compound  case  functional  remark  result
hydroxylated (101) face of α-cristobalite (SiO2) bearing 4.9 Q³ silanols per nm²  etch step (*NH)SiF(CH3)2 + HF(g) + H2O(g) → *NH2 + H2O(g) + SiF2(CH3)2(g) (HF breaking the last Si-N back bond, with H2O as the proton's relay), supercell cross-section 1.63 nm²  rev-vdW-DF2//r2SCAN+rVV10  not checked against measurements  co-adsorption energy of both molecules before reaction (negative if bound) -1.35 eV; reaction energy (from the separated reactants to the separated products) -0.57 eV; reaction energy (from the separated reactants to the adsorbed products, before desorption) -1.40 eV; desorption energy of both gaseous products 0.82 eV
a free-standing (110) film of 6 cation layers cut from tetragonal (P42/nmc) HfO2  indexed on a 3.6 × 3.6 × 5.2 Å cell, with 1 NH3 taken up on each face per 26 Å² cell  one-shot HSE06 on r2SCAN+rVV10 orbitals and geometries  not checked against measurements; it may have no barrier to the lower form; only metastable  surface energy (mean of both faces, relative to the crystal and free NH3 at 0 K) 1.2 J/m2; energy relative to the bulk monoclinic (P21/c) phase and free NH3 at 0 K 483.9 meV per cation